NiLu2O4 in Fmmm; HSE06; average volume per atom: 11.6 Å^3/atom
PbAg8 in I4/mmm; EAM (force field); single-crystal elastic constant C44: 31.40 GPa; Hill-averaged Poisson ratio: 0.400; longitudinal wave speed c_L in a polycrystal: 3.208 km s⁻¹; aggregate shear-wave velocity V_S: 1.307 km s⁻¹; Debye temperature from elastic constants: 166.6 K